Simulation summary

| crystal | space group | system | theory | remark | result |
|---|---|---|---|---|---|
| Hf4WN4 | I4/m | +2.4% biaxial strain in the (100) plane | OFR2 | - | electronic DOS in a window of about ±0.2 eV centered on the Fermi energy 0.182 states/eV per atom |
| C10H11NTe | P-1 | - | optPBE-vdW | - | orientationally averaged effective hole mass (harmonic average) 3.200 m_e |
| CsYbO2 | R-3m | - | MACE-MPA-0 (machine-learned potential) | doubtful: it relaxed to a cell whose proportions differ from the given one's by over 8% | min. optical phonon freq. at Γ (imag. as negative) 52.45 1/cm |
| ordered GdNi<sub>4</sub>Sn<sub>0.5</sub>Ge<sub>0.5</sub> | Immm | - | DFT (PBEsol) | - | electronic DOS in a window of about ±0.4 eV centered on the Fermi energy 0.733 states/eV per atom; DOS spin polarization near E<sub>F</sub> 0.67 %; highest spin magnetic moment among all atomic sites 6.955 μ_B |